Formula  Symmetry  Case  Functional  Calculated max. energy gap near EF [eV]  Calculated HOMO-LUMO gap [eV]
Al3BP3As  No. 25  tin dopant on a phosphorus site (next to 2 Al and 2 B), 1 in 12  evGW@r2SCAN  0.439  0.439
Si4CGe3  No. 5  bismuth dopant on a germanium site (site 3 of 3), 1 in 24  HSE06 hybrid DFT  0.683  0.000